Computed values

Compound	Symmetry	Case	Functional	Remark	Result
pristine TiN(100)	-	bis(ethylcyclopentadienyl)ruthenium adsorbed on a full inhibitor layer of dichlorodimethylsilane (bound by SiMe2Cl2 → SiC2H6Cl* + Cl*; 1.7 per nm²), slab cell with a surface area of 1.78 nm²	transition-state theory on optB88-vdW//r²SCAN+rVV10	not checked against measurements; with estimated vibrations	Ea(molecular desorption, 250 °C) in the Arrhenius rate law 1.05 eV; base-10 logarithm of the rate constant for desorption of the intact molecule in s⁻¹ at 150 °C 5.7; base-10 logarithm of the rate constant for desorption of the intact molecule in s⁻¹ at 250 °C 8.1; base-10 logarithm of the rate constant for desorption of the intact molecule in s⁻¹ at 350 °C 9.8
gas-phase dissociative ionization e⁻ + SiCpH3 → SiCpH2⁺ + H + 2 e⁻	-	-	CCSD(T)//ωB97X-D3(BJ)	not checked against measurements	thermochemical threshold at 0 K 10.06 eV
the transition state of the gas-phase reaction CoCp2 + Si(NH2)4 → Co(NHSi(NH2)3)Cp + CpH	-	quartet path; second reactant: a molecular model of an amino group; surface modeled: silicon nitride	ωB97X-D3(BJ)	another of the model's groups binds in the highest saddle, which may lie too low	interatomic distance R(H-C) of the incipient bond 1.29 Å; forming-bond H-C Mayer BO 0.61
isolated neutral Co–Ge atom pair	-	most stable electronic state found	scalar-relativistic r²SCAN	-	HOMO energy at 1.2 Å -4.01 eV; HOMO energy at 1.3 Å -4.24 eV; HOMO energy at 1.4 Å -3.91 eV; HOMO energy at 1.5 Å -4.52 eV; HOMO energy at 1.6 Å -4.63 eV; HOMO energy at 1.8 Å -4.76 eV
initially bare Cu(110), after adsorbing 1.4 S per nm²	-	reaction H2S(g) → S(surface) + H2(g), 0.72 nm² cell	rev-vdW-DF2//r²SCAN+rVV10	r2SCAN+rVV10 missed its lab check	ΔEr averaged over coverage from 0 to this value -1.68 eV
Ru5Si3	Pbam	crystal structure from r2SCAN, cell edges c, a, b in order of increasing length	LAK + Boltzmann transport with a constant mean free path	the same calculation in r2SCAN missed its lab check; the mean Hall coefficient's sign depends on the scattering that is assumed; so anisotropic that a polycrystal's value can lie far from the mean	apparent carrier density 1/(e·abs(⟨RH⟩)) at 295 K 9.55 ×10²² cm⁻³; Hall mobility μH at 295 K per nanometer of mean free path 0.406 cm2/V·s
the aqueous cleavage of the Ti-N bond of Ti(OH)3-NHTi(OH)3 (a cluster model of the oxidised surface of a nitride of Ti) by HCl	-	3 further explicit waters, etchant at 1 mol/L, its parts already together, a path on which the metal first binds the new group	PBE0-D3(BJ)/SMD//B3LYP-D4	this method missed its lab check; the change with temperature is unreliable; the metal has fewer neighbors than in many solids, so may react far more easily than its film; the metal may hold too few waters; ωB97M-V's barriers on metals are below measured ones; forms with a further bridge, which can be much lower, were left out	log10(k_Eyring/s⁻¹) per bond at 80 °C with 1 mol/L pre-associated etchant 9.1
second transition state in the aqueous cleavage of the Si-C bond of Si(OH)F2-CH2SiH3 (a cluster model of SiC or SiCO) by water	-	3 further explicit waters, in pure water, associative path; at this point: Si-C breaks and 2 H transfers	B3LYP-D4/C-PCM	-	Si(central)–C(leaving) bond length 2.031 Å; magnitude of the imaginary vibrational frequency 655 cm-1
low-density amorphous InGaZnO4 (5.24 g/cm³)	-	O atom (bonded to 1 Ga and 2 Zn; 2.72 Å from the defect) at an O vacancy holding one H (charge -1; as H on metal; the missing O was bonded to 2 Ga and 1 Zn; nearest metals Ga at 2.0 Å, Ga at 2.2 Å, In at 2.6 Å, Zn at 2.6 Å and Ga at 3.3 Å)	r2SCAN meta-GGA	not checked against measurements; a learned potential made the glass; it may ionize in a larger cell; metals trap two of the electrons, and in HSE06 such forms are almost never as stable as charge +1; without the cell's charged background, about 0.2 eV higher per unit of positive charge; with the core hole its sign may differ	initial-state ΔBE(O 1s) vs. the O mean in the defect-free film 0.01 eV; defect-induced initial-state shift in the O 1s binding energy of the same atom 0.16 eV
the gas-phase ion-pair formation e⁻ + AsO2H → As(O)H⁺ (rearranged) + O⁻ + e⁻	-	-	r²SCAN-D4//ωB97X-D3(BJ)	not checked against measurements	thermochemical threshold at 0 K 10.53 eV
gaseous MoCpH	-	name: (cyclopentadienyl)hydridomolybdenum	r²SCAN-D4//ωB97X-D3(BJ)	not checked against measurements; a ground state's spin is unsure	first vertical ionization energy 6.51 eV; adiabatic ionisation potential (AIP) 6.26 eV; vertical electron affinity 0.50 eV; adiabatic electron affinity EA_ad 1.01 eV
regular Al-O bond near the a-Al2O3/a-InGa3Zn2O8 interface	-	1.9 Å into the amorphous Al2O3 from interface 1, total charge 0, reaction: Al-O + H2 → Al-H + H-O	RPBE	one path at one site in one model; the bonds that change differ from those named; not checked against measurements	activation energy of the forward reaction 0.92 eV
Co	P6_3/mmc	(0001) cleavage with Nb replacing Co atoms at the fracture plane, Nb coverage 4.78 atoms nm⁻² or 1 per 4 primitive 1×1 cells, no net cell charge, cleavage through a 1.98 Å interlayer gap	r²SCAN+rVV10 on rescaled PBEsol geometries	not checked against measurements	W_sep(with Nb) − W_sep(pure) per Nb atom for rigid cleavage -0.09 eV; σ_max of the rigid traction–separation curve (estimated at the PBEsol peak position) 34.3 GPa; peak traction change Δσ_max/σ_max,0 relative to the pure crystal (estimated at the PBEsol peak opening) -6.8 %
RhAl	Pm-3m	rhodium atoms randomly occupying aluminum lattice sites, defect-to-lattice-site ratio 2.8:100, corresponding to 6% of the aluminum positions	DFT (PBEsol)	-	DOS at EF 0.30 states/(eV atom)
methylated amorphous SiO2 with 2.8 Si-CH3/nm² and 1.4 OH/nm² (model of SiOCH)	-	reaction [C5H9O2]* + Ru(EtCp)2 → EtCp* + [C5H9O2]Ru(EtCp) (Ru(EtCp)2 = bis(ethylcyclopentadienyl)ruthenium) at a full inhibitor layer of pivalic acid (bound by tBuCOOH + OH* → C5H9O2* + H2O; 0.7 per nm²), slab cell with a surface area of 1.45 nm²	optB88-vdW//r²SCAN+rVV10	not checked against measurements; a higher saddle may lie on the way; from a constrained structure, not a true saddle; one patch of a glass that a learned potential made; the slab may have a lower form	transition-state energy relative to the separated reactants 3.19 eV; reaction barrier from the adsorbed state 4.18 eV
β-Si3N4(0001) surface with OH and NH densities of 6.0 and 6.0 nm⁻², respectively	-	reaction Ru(tmm)(CO)3 → Ru(tmm)(CO)2* + CO (Ru(tmm)(CO)3 = tricarbonyl(trimethylenemethane)ruthenium) at a full inhibitor layer of bis(dimethylamino)dimethylsilane (bound by SiMe2(NMe2)2 + H* → SiC4H12N* + C2H7N; 2.0 per nm²), less one molecule per cell,, 1.50 nm² supercell, gas pressure 10 Pa	transition-state theory on rev-vdW-DF2//r²SCAN+rVV10	not checked against measurements; the reference layer relaxed to a lower form; the slab has a lower form; with estimated vibrations	lg(r_net / s⁻¹) per site, competing pathways excluded, T = 150 °C -13.6; lg(r_net / s⁻¹) per site, competing pathways excluded, T = 250 °C -11.0; lg(r_net / s⁻¹) per site, competing pathways excluded, T = 350 °C -9.2
amorphous phase of In-Ga-Zn-O with 1:1:4 cation stoichiometry	-	O atom (bonded to 2 Ga and 1 Zn; 2.77 Å from the defect) at an O vacancy (charge +2; the missing O was bonded to 1 Ga and 3 Zn; nearest metals Zn at 2.2 Å, Zn at 2.4 Å, Ga at 2.4 Å, Zn at 2.6 Å and Ga at 3.1 Å)	LAK on r²SCAN geometries	such values missed their lab check; a learned potential made the glass	C_Q (e²qQ/h) of ¹⁷O 4.66 MHz
atomic Si on the Ru(0001) surface	-	1.7 Si atoms/nm², most stable site	r²SCAN+rVV10 on rescaled rev-vdW-DF2 geometries	the same calculation in rev-vdW-DF2 missed its lab check on pure metals	adsorption energy (Si taken from solid Si, negative if exothermic) -1.03 eV
gas-phase dissociative ionization e⁻ + Si(nBu)F3 → Si(nBu)F2 + F⁺ + 2 e⁻	-	-	PBE0-D3(BJ)//ωB97X-D3(BJ)	not checked against measurements	thermochemical threshold at 0 K 24.21 eV
dissociation of NiCl(NH2) into Ni(NH2) and Cl in the gas phase	-	-	CCSD(T)//ωB97X-D3(BJ)	not checked against measurements; spin-contaminated	bond dissociation energy (BDE) at 0 K 4.20 eV
a-GaZnO (Ga:Zn = 5:1)	-	Ga atom (bonded to 4 O; 3.12 Å from the defect) at interstitial H (charge -1; as H on metal; nearest metals Ga at 1.5 Å, Ga at 1.8 Å, Ga at 3.0 Å, Ga at 3.1 Å and Ga at 3.2 Å)	r2SCAN meta-GGA	not checked against measurements; a learned potential made the glass; usually not the lowest form at this charge; without the cell's charged background, about 0.2 eV higher per unit of positive charge; with the core hole its sign may differ	initial-state ΔBE(Ga 1s) vs. the Ga mean in the defect-free film -0.09 eV; defect-induced initial-state shift in the Ga 1s binding energy of the same atom -0.07 eV
TiSi2	Fddd	off-center N_Ti, a < b < c	r2SCAN meta-GGA	not checked against measurements	formation energy relative to the most stable N site in the extreme Ti-rich limit, where a native defect has zero formation energy 3.50 eV; formation energy relative to the most stable N site in the extreme Si-rich limit, where a native defect has zero formation energy 0.00 eV; relative formation energy of N (most stable site = 0) at chemical potentials midway between the two limits 1.67 eV
F–Si(100)(2×1) with one Si–F bond per dimer atom	-	reacted GaEt3 (split into C4H10FGa (with F from the slab, with no bond to the surface) and C2H5 (on Si)), 0.85 nm⁻² coverage	r²SCAN on r²SCAN+rVV10 geometries	other products may be lower	ΔVL on adsorption with respect to the adsorbate-free substrate -1.15 eV
TiAl3	I4/mmm	cleavage along the (001) plane, D022 structure, cut between atomic planes 2.14 Å apart, with Al outermost on one side and Ti and Al on the other	r2SCAN meta-GGA	-	dangling-bond density of the as-cut surface 54.8 per nm²; longitudinal stiffness coefficient C_nnnn along the plane normal n 238 GPa